compound, space group, case, method, result
ZnIn2S4, C2/m, -, GGA-PBE, net moment 0.00 μB per atom
ZnFeO3, R3, -, r2SCAN+U, largest atomic moment 3.78 μB; magnetisation 0.95 T; lead of parallel spins over the best other order 9 meV per magnetic atom
orthorhombic Co1 Li2 N5 Si2, "Cmc2₁, orthorhombic", -, r²SCAN, calculated band gap 0.53 eV
monoclinic lead cobalt tungstate, "C2/m, monoclinic", -, r2SCAN+U, density 9.78 g/cm³; energy above competing phases 19 meV/atom
monoclinic vanadium(V) bromide, "C2/m, monoclinic", -, r2SCAN+D4, energy of formation -0.76 eV per atom
Rb2CoPdF6, Fm-3m, transition: Curie, "PBE+U linear response, Monte Carlo", Curie temperature by linear response 321 K
orthorhombic As2 Ba1 Cr1, "Imm2, orthorhombic", -, GGA-PBE, energy of formation -0.60 eV per atom
hexagonal Fe3 Lu2 Si1, "P6₃/mmc, hexagonal", "double counting: fixed, kelvin: 600", PBEsol+DMFT at 600 K with a fixed double counting, "magnetic ions' share of the states at the poorer edge of the gap by DMFT, taken as 0 if there is no gap or a wide band sets it 0.0 %"
RbAg2VS4, I-42m, -, r²SCAN, energy of formation -0.78 eV per atom
rhombohedral Cr4 O12 Ti3 Y1, "R3̄, rhombohedral", -, r2SCAN+U, net moment 0.75 μB per atom
triclinic As1 B1 O3, "P1, triclinic", -, r²SCAN, energy of formation -1.87 eV per atom
hexagonal B1 Sn1 Ti2, "P6₃/mmc, hexagonal", -, r²SCAN, net moment 0.00 μB per atom